Simulation summary

| Crystal | Case | Theory | Remark | Result |
|---|---|---|---|---|
| amorphous InGaZnO4 quenched at 3 K/ps | In atom (neighbours O at 2.00, 2.06 and 2.23 Å; H at 1.83 Å; nearest metal Zn at 3.24 Å; 1.83 Å from the defect) at an O vacancy holding one H (charge +1; as H on metal; the missing O was bonded to 2 In and 1 Zn; nearest metals Zn at 2.1 Å, In at 2.1 Å, In at 2.1 Å, Ga at 3.0 Å and Zn at 3.5 Å) | HSE06 ΔSCF on r2SCAN geometries | not checked against measurements; a learned potential made the glass; without the cell's charged background, about 0.2 eV higher per unit of positive charge | core-level In 3d binding-energy shift (relative to its element's mean in the defect-free film) 0.47 eV |
| alpha-quartz silicon(IV) oxide | nearest-neighbor F_i–Al_Si pair, charge +1, spin 1/2, about C1 symmetry, nucleus: Si with 4 O at 1.60 to 1.62 Å, 3.63 Å from the atom with the most spin | HSE06 | a lower, rearranged state exists; HSE06, which gave the structure, may spread the hole too far; the isotropic part lacks core polarization | principal ²⁹Si hyperfine value (smallest in size) 10.2 MHz; principal ²⁹Si hyperfine value (middle in size) 11.6 MHz; principal ²⁹Si hyperfine value (largest in size) 11.8 MHz |